Computed values

PBEsol on r2SCAN+rVV10 geometries run on perovskite BaTiO₃ supercell of 8 formula units with 1 Ti replaced by Zn and another 2 by Nb, lowest-energy configuration found, zero stress, space group Cm, pseudocubic axes with a ≤ b ≤ c (remark: not checked against measurements) finished: mean Z*aa(O) = -2.97 e, average Born effective charge of O along the b axis = -2.89 e, average c-axis Born charge of oxygen = -2.89 e
PBEsol on r2SCAN+rVV10 geometries run on rock-salt MgO with 1 Hf on Mg sites and 1 Mg vacancy in a 16-formula-unit supercell, minimum-energy configuration among those sampled, fully optimized, I4/mmm symmetry, a ≤ b ≤ c in pseudocubic notation (remark: not checked against measurements) finished: mean Z*aa(O) = -2.03 e, average Born effective charge of O along the b axis = -2.03 e, average c-axis Born charge of oxygen = -2.02 e
PBEsol on r2SCAN+rVV10 geometries run on (Gd, H) co-doped rutile TiO₂ (1 Ti-site Gd and 1 interstitial H in 16 f.u.), stress-free P1 cell, most stable atomic arrangement found, axes from the ideal rutile unit cell (a ≤ b) (remark: not checked against measurements; the rutile cell can't hold a distortion that may lower it) finished: mean Z*aa(O) = -2.96 e, average Born effective charge of O along the b axis = -2.96 e, average c-axis Born charge of oxygen = -3.55 e, mean Z*aa(H) = 0.86 e, average Born effective charge of H along the b axis = 0.52 e, average c-axis Born charge of hydrogen = 0.42 e
PBEsol on r2SCAN+rVV10 geometries run on perovskite SrZrO₃ supercell of 8 formula units with 1 Zr replaced by Zn and another 2 by Nb, minimum-energy configuration among those sampled, fully optimized, P-1 symmetry, a ≤ b ≤ c in pseudocubic notation (remark: not checked against measurements) finished: mean Z*aa(O) = -2.82 e, average Born effective charge of O along the b axis = -2.79 e, average c-axis Born charge of oxygen = -2.80 e
PBEsol on r2SCAN+rVV10 geometries run on perovskite CaTiO₃ supercell of 8 formula units with 1 Ti replaced by Mg and another 2 by Nb, minimum-energy configuration among those sampled, fully optimized, P1 symmetry, a ≤ b ≤ c in pseudocubic notation (remark: not checked against measurements) finished: mean Z*aa(O) = -2.89 e, average Born effective charge of O along the b axis = -2.91 e, average c-axis Born charge of oxygen = -2.86 e
PBEsol on r2SCAN+rVV10 geometries run on perovskite phase of KNbO₃, coherent (110) layer, biaxial misfit strain um = +2%, Cm phase, pseudo-cubic axes ordered a ≤ b (remark: not checked against measurements; functionals give different space groups; one mode may be slightly unstable) finished: mean Z*aa(O) = -3.00 e, average Born effective charge of O along the b axis = -3.00 e, average c-axis Born charge of oxygen = -2.72 e